formula & system & method & remark & ¹⁷O NMR quadrupolar coupling parameter C_Q [MHz] & η$_{Q}$ \\
\hline
amorphous InGaZnO4 (cooled at 270 K/ps) & O atom (bonded to 1 In, 1 Ga and 1 Zn; 2.86 Å from the defect) at an O vacancy (charge 0; the missing O was bonded to 2 In, 1 Ga and 1 Zn; nearest metals Ga at 1.6 Å, In at 1.9 Å, Zn at 2.0 Å, In at 2.3 Å and In at 3.6 Å) & r²SCAN & such values missed their lab check; a learned potential made the glass & 2.73 & 0.89 \\